## Si dangling bond back-bonded to two Si and one O near the SiO2/Si(001) interface, 1.2 Å into the Si from interface 1, total charge 0, reaction: Si• + HF → Si-F + H
HISS results
remark: one path at one site in one model; not checked against measurements
reaction energy for infinitely separated reactants and products: -0.36 eV